Simulation summary

ZB gallium arsenide, substitutional nitrogen on the arsenic site next to antisite gallium on the arsenic sublattice (N_As–Ga_As), charge 0, spin 1, about Cs symmetry, nucleus: As with 4 Ga at 2.45 to 2.47 Å, 4.02 Å from the atom with the most spin, mean of 2 alike, the higher in isotropic coupling's size of 2 such | r²SCAN on HSE06 geometries (remark: the ground state is unsure) | ⁷⁵As NQCC 20.8 MHz | Voronoi atomic spin population ρ 0.052 electrons